Q: What does r2SCAN + spin-orbit coupling give for C11H10O3N2S (Cm)?
A: The spin splitting ΔEVB is 0.00 meV and the conduction band spin-splitting energy is 0.00 meV.

Task: estimate the r2SCAN + spin-orbit coupling result for SbN2F5 (Immm).
Answer: spin splitting ΔEVB 0.00 meV, k-linear spin-splitting coefficient of the valence band 0.00 eV Å, conduction band spin-splitting energy 0.00 meV and spin-splitting parameter α of the conduction band 0.00 eV Å

Task: estimate the r2SCAN + spin-orbit coupling result for TaKBr3Cl3 (R3m).
Answer: spin splitting ΔEVB 0.00 meV and conduction band spin-splitting energy 0.00 meV

Q: What does r2SCAN + spin-orbit coupling give for GeSi2As3 (C2/m)?
A: The spin splitting ΔEVB is 0.00 meV, the k-linear spin-splitting coefficient of the valence band is 0.00 eV Å, the conduction band spin-splitting energy is 0.00 meV and the spin-splitting parameter α of the conduction band is 0.00 eV Å.

Task: estimate the r2SCAN + spin-orbit coupling result for CsAg2VO4 (I-42m).
Answer: spin splitting ΔEVB 0.00 meV and conduction band spin-splitting energy 0.00 meV

Task: estimate the r2SCAN + spin-orbit coupling result for PaNa3Se4 (Cmmm).
Answer: spin splitting ΔEVB 0.00 meV, k-linear spin-splitting coefficient of the valence band 0.00 eV Å, conduction band spin-splitting energy 0.00 meV and spin-splitting parameter α of the conduction band 0.00 eV Å

Task: estimate the r2SCAN + spin-orbit coupling result for PaNbO5 (P2221).
Answer: spin splitting ΔEVB 0.00 meV, k-linear spin-splitting coefficient of the valence band 0.09 eV Å and conduction band spin-splitting energy 13 meV

Q: What does r2SCAN + spin-orbit coupling give for NaLi2IBr2 (Cmc21)?
A: The spin splitting ΔEVB is 0.00 meV and the conduction band spin-splitting energy is 0.00 meV.

Task: estimate the r2SCAN + spin-orbit coupling result for PtS6Cl2 (P-1).
Answer: spin splitting ΔEVB 0.00 meV, k-linear spin-splitting coefficient of the valence band 0.00 eV Å, conduction band spin-splitting energy 0.00 meV and spin-splitting parameter α of the conduction band 0.00 eV Å

Task: estimate the r2SCAN + spin-orbit coupling result for C10H8Br2HgN2S2 (C2/c).
Answer: spin splitting ΔEVB 0.00 meV, k-linear spin-splitting coefficient of the valence band 0.00 eV Å, conduction band spin-splitting energy 0.00 meV and spin-splitting parameter α of the conduction band 0.00 eV Å

Task: estimate the r2SCAN + spin-orbit coupling result for C14H19NO3 (P21).
Answer: spin splitting ΔEVB 0.00 meV and conduction band spin-splitting energy 0.00 meV

Task: estimate the r2SCAN + spin-orbit coupling result for BeZnSe2 (R3m).
Answer: spin splitting ΔEVB 0.00 meV, conduction band spin-splitting energy 0.00 meV and spin-splitting parameter α of the conduction band 0.06 eV Å

Task: estimate the r2SCAN + spin-orbit coupling result for PbH4Se (Cmcm).
Answer: spin splitting ΔEVB 0.00 meV, k-linear spin-splitting coefficient of the valence band 0.00 eV Å, conduction band spin-splitting energy 0.00 meV and spin-splitting parameter α of the conduction band 0.00 eV Å

Task: estimate the r2SCAN + spin-orbit coupling result for C8H18N3OP (P-1).
Answer: spin splitting ΔEVB 0.00 meV, k-linear spin-splitting coefficient of the valence band 0.00 eV Å, conduction band spin-splitting energy 0.00 meV and spin-splitting parameter α of the conduction band 0.00 eV Å

Task: estimate the r2SCAN + spin-orbit coupling result for CeLi2Se3 (C2/m).
Answer: spin splitting ΔEVB 0.00 meV, k-linear spin-splitting coefficient of the valence band 0.00 eV Å, conduction band spin-splitting energy 0.00 meV and spin-splitting parameter α of the conduction band 0.00 eV Å

Q: What does r2SCAN + spin-orbit coupling give for Sr2Al(CO3)F5 (P21/c)?
A: The spin splitting ΔEVB is 0.00 meV, the k-linear spin-splitting coefficient of the valence band is 0.00 eV Å, the conduction band spin-splitting energy is 0.00 meV and the spin-splitting parameter α of the conduction band is 0.00 eV Å.